Simulation summary

[harmonic transition-state theory on r²SCAN+rVV10//rev-vdW-DF2] the reaction NH3* → NH2* + H* on Rh(211) precovered with 2.8 CH2CHCH2 per nm², 1.07 nm² cell (remark: the same calculation in rev-vdW-DF2 missed its lab check on clean surfaces' barriers; the slab's lower magnetic state isn't used): log10 of the forward rate coefficient in s⁻¹ at 200 °C = 1.3, log10 of the forward rate coefficient in s⁻¹ at 300 °C = 3.3, log10 of the forward rate coefficient in s⁻¹ at 400 °C = 4.8, log10 of the site-normalized backward rate constant in s⁻¹ at unit coverages, 300 °C = 1.5, decadic logarithm of the reactive sticking coefficient at 300 °C in the absence of blocking by the layer = -4.0
[harmonic transition-state theory on r²SCAN+rVV10//rev-vdW-DF2] reaction Ir(MeCp)(chd)* + O* → Ir(chd)* + cyclo[C(CH3)(O)CHCHCHCH]* on Ir(111) precovered with 7.4 O per nm², 1.61 nm² cell, chd: 1,3-cyclohexadiene (remark: the same calculation in rev-vdW-DF2 missed its lab check on clean surfaces' barriers; an adsorbed state may be short-lived; the path may rise further; only an estimate, as no saddle converged; may be too fast, as any rise to the separated fragments isn't counted): common logarithm of the rate constant of the forward reaction in s⁻¹ per site, at 200 °C and unit coverages = -10.1, common logarithm of the rate constant of the forward reaction in s⁻¹ per site, at 300 °C and unit coverages = -5.9, common logarithm of the rate constant of the forward reaction in s⁻¹ per site, at 400 °C and unit coverages = -2.9